With HSE03, we obtain for Si_P in a sheet of RhPCl2 (substituted fraction x = 1/9) a net spin moment of the cell of 1 μB. With LDA, we obtain for neutral Cu_Ni (site 1 of 3) in CoNi3Cu2Al6 (No. 38) (supercell of 24 atoms) (remark: doubtful) a net spin moment of the cell of 0.000 μB and a largest spin moment on one atom of 0.000 μB. Calculations on P_O (2-fold site) in LiNbO3 (No. 6) (substituted fraction x = 1/18) with r²SCAN yield a net spin moment of the cell of 1 μB and a largest spin moment on one atom of 0.338 μB. With PBEsol, we obtain for neutral Va_O (site 3 of 4) in Al2V2O7 (No. 15) (supercell of 44 atoms) a net spin moment of the cell of 10 μB and a largest spin moment on one atom of 1.185 μB. With PBEsol, we obtain for Sn_V in scheelite-type LuVO4 (substituted fraction x = 1/4) a net spin moment of the cell of 1 μB and a largest spin moment on one atom of 0.117 μB. With r²SCAN, we obtain for Ta_Bi in rhombohedral BiFeO3 (substituted fraction x = 1/8) a net spin moment of the cell of 2 μB and a largest spin moment on one atom of 3.866 μB. With HSEsol, we obtain for neutral v_Ba in Ba2La2Co4O11 (No. 47) (supercell of 38 atoms) a net spin moment of the cell of 18 μB and a largest spin moment on one atom of 2.492 μB. Calculations on Nb_Hf (site 2 of 3) in a sheet of Hf3TiS4Se4 (substituted fraction x = 1/9) with PBEsol (remark: doubtful) yield a net spin moment of the cell of 0.500 μB and a largest spin moment on one atom of 0.163 μB. Calculations on neutral Ta_Al (site 2 of 2) in Al2TaNbO8 (No. 5) (supercell of 24 atoms) with TPSS yield a net spin moment of the cell of 1.994 μB and a largest spin moment on one atom of 0.599 μB. With HSEsol, we obtain for Sb_Te in HfVS2Te2 (No. 10) (substituted fraction x = 1/8) a net spin moment of the cell of 5.987 μB and a largest spin moment on one atom of 1.729 μB. With WC, we obtain for neutral v_Cd in a sheet of CdCl2 (supercell of 36 atoms) a net spin moment of the cell of 2.001 μB and a largest spin moment on one atom of 0.115 μB. Calculations on Na_Mg in orthorhombic MgSiN2 (substituted fraction x = 1/8) with PBEsol (remark: doubtful: the moment doesn't fit the electron count, so bands are partly filled on this k-mesh) yield a net spin moment of the cell of 0.572 μB and a largest spin moment on one atom of 0.124 μB. Calculations on neutral v_Mg in MgMoF5 (No. 15) (supercell of 28 atoms) with r2SCAN-L (remark: not the ground state) yield a net spin moment of the cell of 10 μB and a largest spin moment on one atom of 2.233 μB. With r²SCAN, we obtain for P_O in tetragonal zircon BiVO4 (substituted fraction x = 1/24) a net spin moment of the cell of 1 μB and a largest spin moment on one atom of 0.432 μB. Calculations on Ni_Al in orthorhombic AgAlO2 (substituted fraction x = 1/8) with WC yield a net spin moment of the cell of 3 μB and a largest spin moment on one atom of 1.835 μB. Calculations on neutral v_As (site 2 of 2) in In3PAs2 (No. 4) (supercell of 24 atoms) with LDA (remark: doubtful: the moment doesn't fit the electron count, so bands are partly filled on this k-mesh) yield a net spin moment of the cell of 0.552 μB and a largest spin moment on one atom of 0.140 μB. Calculations on Ta_V (4-fold site) in Sc2VO5 (No. 82) (substituted fraction x = 1/5) with r²SCAN yield a net spin moment of the cell of 5 μB and a largest spin moment on one atom of 1.015 μB. With r²SCAN, we obtain for Sn_In (site 3 of 5) in In5P2Sb3 (No. 8) (substituted fraction x = 1/15) (remark: doubtful) a net spin moment of the cell of 0.111 μB and a largest spin moment on one atom of 0.019 μB. Calculations on Ni_Cu in chalcopyrite CuAlSe2 (substituted fraction x = 1/16) with PBEsol yield a net spin moment of the cell of 1 μB and a largest spin moment on one atom of 0.667 μB. Calculations on Cd_In (site 1 of 2) in ZnIn2GeO6 (No. 146) (substituted fraction x = 1/8) with r²SCAN yield a net spin moment of the cell of 1 μB and a largest spin moment on one atom of 0.118 μB. With PBEsol, we obtain for neutral C_i in FePt4Pd4 (No. 139) (supercell of 27 atoms) (remark: doubtful) a net spin moment of the cell of 15.1 μB. Calculations on Sr substituting for La (6-fold site) in La3NbO7 (Pnma) (1 in 12) with RS-DDH (remark: doubtful) yield a net spin moment of the cell of 1 μB. Calculations on Cl_O (site 3 of 3) in Sr2YSbO6 (No. 14) (substituted fraction x = 1/24) with MS-B86bl yield a net spin moment of the cell of 0.999 μB and a largest spin moment on one atom of 0.279 μB. Calculations on Pt_V in B-V2O5 (No. 15) (substituted fraction x = 1/8) with r²SCAN yield a net spin moment of the cell of 1 μB and a largest spin moment on one atom of 0.403 μB.